Simulation summary

formula & space group & functional & result \\
\hline
Ag₄BiP₁₀ & No. 160 & r²SCAN & formation energy -0.02 eV/atom \\
HfZrCSe & P63mc & r²SCAN & ε″ (interband, 3 eV) 7.7; ε″ (interband, 5 eV) 10 \\
Cs₆PtSb₂ & No. 166 & r²SCAN+rVV10 & shortest Pt–Sb distance 2.67 Å; shortest Cs–Sb distance 3.69 Å; shortest Cs–Cs distance 3.74 Å \\
Ca₂Mg₃Zn₄ & No. 12 & r²SCAN & unscreened Drude plasma frequency ħω_p 5.14 eV; minimum unscreened plasma energy over polarizations 4.60 eV; first (lowest) plasmon energy 11.08 eV; plasmonic figure of merit −ε′/ε″ at 633 nm 1.4; solar absorptance of an opaque sample 22 %; daylight transmittance of a 10 nm film 31 % \\